crystal & space group & case & method & remark & result \\
\hline
reaction Al(CH3CH(CH2)CH3)3* → Al(CH3CH(CH2)CH3)2* + CH3CH(CH2)CH3* on Al-terminated RuAl(100) precovered with 1.9 (EtCp) per nm² & - & 1.61 nm² cell & rev-vdW-DF2 & this method missed its lab check on clean surfaces' barriers; counts from the reactant's rearranged layer; the top may be too high, as its layer is in a higher form than the reactant's; the search may have missed a lower arrangement of the layer; any barrier to entering the layer is left out & Ea,app (from the gas-phase reactant) -0.20 eV \\
elementary step CH3O* → CH3* + O* at the Co/Si-terminated (110) surface of CoSi2 & - & - & rev-vdW-DF2 & not checked against measurements & reaction energy with each species adsorbed separately -0.97 eV \\
polar orthorhombic (Pca21) ZrO2 with Ce on 12.5% of the cation sites & - & (001) film at 0% biaxial strain, one quasi-random Zr28Ce4O64 cell, uniform polarization reversal through the tetragonal structure & DFT (PBEsol) & the same calculation in r2SCAN+rVV10 missed its lab check; real films switch at far lower fields & forward intrinsic coercive field (maximum-slope estimate from the switching path) 6.6 MV/cm; Ec,int from the path's maximum slope, backward direction 6.1 MV/cm \\
clean NiSi(010) surface (indexed in Pnma with b as the shortest axis) & - & surface Ni atom (bonded to 5 Si, and to Cl and Nb of the adsorbate; 0.3 Å above the adsorbate-free surface's top heavy atom) beside reacted NbCl5 (split into Cl3Nb (on Ni and Si), Cl (on Si) and Cl (on Ni and Si)), coverage 0.89 per nm² & PBEsol ΔSCF on r²SCAN+rVV10 geometries & its lab check passed, but had no case like this; the thin slab distorts; the surface is metastable, as it has a lower form; its calibration, in a metal, may not carry over; other products may be lower & Ni 2p3/2 binding energy (referenced to the Fermi level, calibrated to one measured line) 852.79 eV \\
InAlP2 (P-4m2) with Te replacing 6.25% of the P atoms, i.e. 1.4×10²¹ Te atoms per cm³ & - & ordered alloy, periodic array of neutral dopants, at the undoped r2SCAN lattice, no spin-orbit coupling & TASK on r²SCAN geometries & the same calculation in HSE06 missed its lab check; the sampled k-points may miss some valleys & Fermi level position with respect to the valence band edge (EF − Ev) 2.763 eV; electron Drude effective mass 0.461 m₀; Drude plasma frequency 2.02 eV \\
gas-phase reaction NbHF4 + H2 → NbH2F3 + HF & - & - & transition-state theory with Eckart tunneling on r²SCAN-D4//ωB97X-D3(BJ) & the same calculation in ωB97M-V missed its lab check on rates & log10 of the bimolecular rate constant in cm³/(molecule·s) at 100 °C (high-pressure limit) -33.0; log10 of the bimolecular rate constant in cm³/(molecule·s) at 200 °C (high-pressure limit) -28.0; log10 of the bimolecular rate constant in cm³/(molecule·s) at 300 °C (high-pressure limit) -25.0; log10 of the bimolecular rate constant in cm³/(molecule·s) at 400 °C (high-pressure limit) -23.0 \\
(V_O + N) near the interface of amorphous SiO2 with overlying orthorhombic HfO2(100) & - & 0.7 Å into the orthorhombic HfO2 from interface 1 & TASK & one site in one model; the same calculation in HSE06 missed its lab check & defect charge transition energy (+2/+1) above the valence band edge of orthorhombic HfO2 1.75 eV; defect charge transition energy (+1/0) above the valence band edge of orthorhombic HfO2 1.74 eV; defect charge transition energy (0/-1) above the valence band edge of orthorhombic HfO2 2.22 eV \\
ordered Hf0.5Zr0.5O2 & Pc, no. 7 & nearest-neighbor N_O–La_Zr pair, an ordered alloy, in its lowest form at each charge & hybrid DFT (HSE06) & not checked against measurements & relaxation volume ΔV_rel of the +2 charge state, Fermi energy at the valence band edge 18.2 Å^3; relaxation volume of the defect with charge +2, electron chemical potential at the CBM 21.7 Å^3; gradient of formation energy against tensile biaxial strain, (001) plane, charge +2, p-type limit (EF at VBM) -389 meV/%; strain derivative of the defect formation energy under uniaxial tension along [100], charge state +2, Fermi level at the VBM -83 meV/% \\
diffusion of the pair of substitutional As and a vacancy on Si sites along the (101) twin boundary in C54 TiSi2 & - & with a the shortest axis and c the longest & DFT (PBEsol) & not checked against measurements & ΔE_seg (reference: same defect in bulk TiSi2, negative = segregation favored) -1.23 eV \\
SnF4 (001) surface & - & ligand transfer F* + TiCl4 → Cl* + TiFCl3, which hands Cl to a top Sn atom (originally bonded to 6 F; already with 1 Cl in place of as many F), 1.65 nm² cell & RPBE//r²SCAN+rVV10 & r2SCAN+rVV10 missed its lab check on barriers; a lower path may exist; the saddle may be that of another motion & ΔE‡ relative to the adsorbed state 0.38 eV; TS energy relative to separated reactants 0.96 eV; barrier for the reverse step, starting from the adsorbed products 0.19 eV \\
Sn(NMe2)4 adsorbed on hydroxylated monoclinic HfO2(001), with 7.6 bridging OH per nm² & - & coverage 0.95 per nm², reacted: SnC8H25N4 (with H from the surface, on Hf and O) & r²SCAN+rVV10 & not checked against measurements; other products may be lower & reactive adsorption energy from the gas (negative if exothermic) -2.54 eV \\
polar orthorhombic (Pca21) Hf0.5Zr0.5O2 with Al on 6.25% of the cation sites and P on 6.25% of the cation sites & - & stress-free, one quasi-random Hf14Zr14Al2P2O64 cell, single domain, axis 1 the long one and 3 along the polarization as counted from fluorite & DFT (r2SCAN) & not checked against measurements; functionals disagree widely & film piezoelectric modulus d33,f under substrate clamping, along c -4.24 pm/V \\
adsorbate-free Cu (110) facet & - & C atom (in C2H5Zn; bonded to 3 H and C) of the adsorbed product of the step ZnEt2 → ZnEt* + Et*, coverage 0.93 per nm² & r²SCAN+rVV10 & the product may have lower forms & shortest C–H bond 1.09 angstrom; maximum bond distance r_max(C–H) 1.10 angstrom; C-C bond distance 1.53 angstrom; height z (z = 0 at the top heavy atom of the adsorbate-free surface) 3.6 angstrom \\
amorphous multicomponent oxide with In, Ga and Zn cations in a mole ratio of 1:3:2 & - & O atom (of a hydroxyl; neighbours Zn at 2.06 Å (which has 4 O), Ga at 2.07 Å (6 O), In at 2.50 Å (4 O); H at 0.971 Å; 0.97 Å from the defect) at interstitial H (charge -1; as a hydroxyl; nearest metals Ga at 2.4 Å, Zn at 2.5 Å, In at 2.6 Å, Zn at 2.8 Å and Zn at 2.8 Å) & LAK ΔSCF on r²SCAN geometries & a learned potential made the glass; metals trap two of the electrons, and in HSE06 such forms are almost never as stable as charge +1; without the cell's charged background, about 0.2 eV higher per unit of positive charge & O 1s XPS binding energy shift vs. the mean over O atoms in the defect-free film 1.50 eV \\
2H-AlN & - & nearest-neighbor Zr_Al–Mg_Al pair, charge -1, spin 1/2, about Cs symmetry, nucleus: N with 3 Al at 1.84 to 1.88 Å and 1 Zr at 2.13 Å, 2.13 Å from the atom with the most spin, mean of 2 alike & PBEsol on HSE06 geometries & - & ¹⁴N isotropic hyperfine coupling constant -1.52 MHz; axial part b of the ¹⁴N hyperfine interaction (A∥ = a_iso + 2b) 1.57 MHz; e²Qq/h (¹⁴N) -0.66 MHz; Voronoi spin population of the atom 0.048 electrons \\
α-quartz SiO2(0001) at a coverage of 9.7 F nm⁻² & - & etch step (*O)SiF3 + CH3F(g) → *OCH3 + SiF4(g) (CH3F breaking the last Si-O back bond; once the site has reacted with 1 HF), 1.44 nm² cell & r²SCAN+rVV10 & this method missed its lab check on barriers; a barrierless path may exist; a higher saddle may lie on the way; other bonds change too; the saddle covers only a later part of the step; the saddle covers only part of the step & ΔE‡_rev (adsorbed products → TS) 3.27 eV \\
distorted, bare (100) slab of cubic TaN & - & surface Ta atom (bonded to 5 N, and to Ru of the adsorbate; level with the adsorbate-free surface's top heavy atom) beside intact adsorbed Ru(EtCp)2, coverage 0.65 per nm² & r²SCAN ΔSCF on r²SCAN+rVV10 geometries & its lab check passed, but had no case like this; the thin slab distorts; the surface is metastable, as it has a lower form; a lower magnetic state wasn't used; partly dissociated, with a bond stretched by over 18%; the slab is probably too thin, so it may be 0.4 eV off; its calibration, in a metal, may not carry over; a bond of the surface opens & Ta 4f7/2 binding energy (referenced to the Fermi level, calibrated to one measured line) 23.95 eV \\
W(001)/orthorhombic Hf0.5Zr0.5O2/W(001) stack with 6.0 extra O atoms per nm² & - & O atom (bonded to 2 Zr at 2.06 to 2.49 Å and 2 Hf at 2.16 to 2.23 Å; 2.3 Å from the defect's centre; 4.3 Å into the orthorhombic Hf0.5Zr0.5O2 from the electrode's outer plane that the polarization points towards) at an O vacancy (2.1 Å into the orthorhombic Hf0.5Zr0.5O2 from the electrode's outer plane that the polarization points towards) in a stack & LAK ΔSCF on r²SCAN geometries & atoms' shifts narrowly missed their lab check; one small model of the interface; the stack has a lower, rebuilt form; the oxide's binding energies are probably too high & O 1s BE (vs. EF, calibrated to one measured line) 531.23 eV \\
polar orthorhombic (Pca21) HfO2 with Al on 3.12% of the cation sites and H on 1.56% of the anion sites & - & stress-free, one quasi-random Hf31AlO63H cell & r²SCAN+rVV10 & - & mean static relative permittivity at constant strain 21.0; static relative permittivity εr along the long axis a at constant strain 18.5; ε22(0), electronic plus ionic, at fixed strain 22.8; εc at fixed strain (static, polar axis) 21.6 \\
one Cl atom on free-standing graphene with a divacancy whose 4 rim atoms are replaced by N and O in turn & - & - & RPBE-D3(0) on r²SCAN+rVV10 geometries & r2SCAN+rVV10 missed the one such barrier measured; bonds of the sheet break open; the atom probably desorbs more easily than it passes; partly strain, at r2SCAN+rVV10's lattice constant & penetration barrier through the sheet from the landing site 2.28 eV \\
bare α-Al2O3(0001) & - & Cl atom (bonded to Sn, and to Al of the surface) of intact adsorbed SnCl4, coverage 0.73 per nm² & HSE06 ΔSCF on r²SCAN+rVV10 geometries & not checked against measurements; partly dissociated, with a bond stretched by over 18%; at best metastable, as a reacted form is lower & Cl 2p3/2 core-level shift (CLS) from the line of Cl bound to Sn in gas-phase SnCl4 -1.99 eV \\
hydrogen loss from adsorbed CH3OH (CH3OH* → CH2OH* + H*) on the Ir(211) slab carrying 1.6 preadsorbed C5H4Me groups per nm² & - & 1.82 nm² cell & harmonic transition-state theory on rev-vdW-DF2 & this method missed its lab check on clean surfaces' barriers; any barrier to entering the layer is left out & log10 of the unblocked reaction probability per gas-surface encounter at 300 °C (no blocking by the layer) -1.7 \\
polar orthorhombic (Pca21) Hf0.5Zr0.5O2 with Ca on 6.25% of the cation sites and compensating vacancies on 3.12% of the O sites & - & (001) film at +2% biaxial strain, one quasi-random Hf15Zr15Ca2O62 cell, uniform polarization reversal with oxygen crossing the cation planes, through Pbcm & r²SCAN+rVV10 & not checked against measurements & ferroelectric switching energy barrier 144.7 meV per formula unit; ΔE between final and initial polarization states, E_final − E_initial, with dopants kept on their original sites 1.4 meV per formula unit; ½ΔP on switching, c-axis component 66.1 μC/cm2 \\
zinc-blende GaAs & - & vanadium dopant on a Ga site, charge -1, spin 3/2, about C3v symmetry, nucleus: As with 3 Ga at 2.42 to 2.44 Å and 1 V at 2.51 Å, 2.51 Å from the atom with the most spin, mean of 3 alike & hybrid DFT (HSE06) & the isotropic part lacks core polarization; in a test radical the isotropic part was over 25% off the all-electron value & ⁷⁵As A-tensor principal value closest to zero -42.3 MHz; ⁷⁵As principal hyperfine coupling constant of intermediate magnitude -43.1 MHz; ⁷⁵As A-tensor principal value A3 (ordered by increasing magnitude) -50.9 MHz \\
[Ti(SO4)(H2O)5]⁺ cation in water & - & octahedral, doublet, ligand bound by 1 sulfuryl O; ligand, in any protonation state: sulfate & ωB97M-V/SMD//B3LYP-D4 with no outer waters & - & HOMO level -9.204 eV; E(LUMO) (may correspond to a diffuse state) 0.293 eV; solvation free energy (continuum model) -592.6 kJ/mol; electric dipole moment with respect to the center of mass 31.89 D \\
single platinum adatom on platinum (111) with a quarter-monolayer chlorine coverage & - & - & RPBE & the same calculation in r2SCAN+rVV10 missed its lab check on metal adatoms; the adatom is metastable, as it's lower once it enters or rearranges the surface; the clean slab's structure differs between functionals; the added element's arrangement is assumed & energy change on adsorbing an isolated atom on the surface (negative if bound) -4.869 eV \\
gaseous Se(OMe)2 & - & name: dimethoxoselenium & binary-encounter-Bethe (BEB) theory on Hartree-Fock orbitals with an ωB97M-V threshold & this method missed its lab check & maximum total ionisation cross section by electron impact 12.1 Å² \\
the aqueous cleavage of the Si-O bond of SiF3-OSi(OH)3 (a cluster model of SiO2) by HF2⁻ & - & 4 further explicit waters, etchant at 1 mol/L, associative path & PBE0-D3(BJ)/SMD//B3LYP-D4 & this method missed its lab check; the change with temperature is unreliable & log10 of the per-bond transition state theory rate in s⁻¹ at 80 °C in 1 M etchant 8.6 \\
m-ZrO2(-111) surface, adsorbate-free & - & reaction SiH(NMe2)3 → SiH(NMe2)2* + NMe2* (dissociative adsorption), 1.33 nm² cell & RPBE//r²SCAN+rVV10 & not checked against measurements & initial-state adsorption energy ΔE_ads (negative if energetically favourable) 0.78 eV; ΔE_rxn (separated reactants → product) 0.62 eV; E_product − E_separated reactants at the lowest-energy site found -0.29 eV \\
V & Im-3m, no. 229 & F_i center, under 1 bar of F2, if no compound forms & RPBE on rescaled r²SCAN geometries & not checked against measurements; run without spin, though r2SCAN would give the crystal moments; beyond the dilute limit, so only a formal value & log₁₀ ceq (dissolved F atoms per host atom, T = 100 °C) 17.2; log₁₀ ceq (dissolved F atoms per host atom, T = 400 °C) 7.8; log₁₀ ceq (dissolved F atoms per host atom, T = 800 °C) 3.5 \\
MgZn3Se4 & P-43m & Cr on Zn's site, an ordered alloy & r²SCAN with HSE06 band edges & less sure for a partly filled d or f shell; a charge may not be stable; the host's gap may be too narrow; this method missed its lab check & ε(+1/+2) − Ev 0.10 eV; Ec − ε(+1/+2) 2.53 eV \\
GaF3(01-12) slab at its fivefold-coordinated site & - & ligand transfer F* + SiHCl(CH3)2 → H* + SiFCl(CH3)2, which hands H to a top Ga atom (originally bonded to 5 F), 2.01 nm² cell & transition-state theory on rev-vdW-DF2//r²SCAN+rVV10 & r2SCAN+rVV10 missed its lab check on barriers; a lower path may exist & common logarithm of the reaction frequency per free site in s⁻¹ at 150 °C, gas supplied at 1 Torr 0.4; common logarithm of the reaction frequency per free site in s⁻¹ at 250 °C, gas supplied at 1 Torr 0.2; common logarithm of the reaction frequency per free site in s⁻¹ at 350 °C, gas supplied at 1 Torr 0.1; log10 of the rate constant (s⁻¹) from the adsorbed state at 150 °C 1.5; log10 of the rate constant (s⁻¹) from the adsorbed state at 250 °C 3.5; log10 of the rate constant (s⁻¹) from the adsorbed state at 350 °C 4.8 \\